Compound, Symmetry, Case, Theory, Remark, Result
β-Si3N4, P63/m, vacancy of Si next to interstitial O, r2SCAN meta-GGA, the host may rearrange around v_Si–O_i(-5); v_Si–O_i(-5) may not be converged; the host may rearrange around v_Si–O_i(-6); v_Si–O_i(-6) may not be converged; v_Si–O_i can rearrange into a lower defect, transition level above valence band (-5/-6) 3.69 eV
monoclinic zirconium oxide, -, oxygen–zirconium divacancy, r2SCAN meta-GGA, -, transition level above valence band (-2/-3) 4.13 eV
Ge₂ON₂, "Cmc2₁, orthorhombic", oxygen vacancy, HSE06 hybrid DFT, -, transition level above valence band (+2/0) 1.18 eV; transition level below conduction band (+2/0) 3.25 eV
schafarzikite-type MgSb₂O₄, -, "oxygen vacancy, site 8h at 0.13 0.4 0", HSE06 hybrid DFT, further charges may be stable, transition level above valence band (+2/0) 1.97 eV; transition level below conduction band (+2/0) 1.45 eV